{"formula": "tellurium atom replacing selenium in a free-standing 2H-WSe2 monolayer", "xc": "dielectric-dependent range-separated hybrid r²SCAN", "charge state with the lowest formation energy at midgap EF [e]": 0.00, "only stable charge state q [e]": 0.00}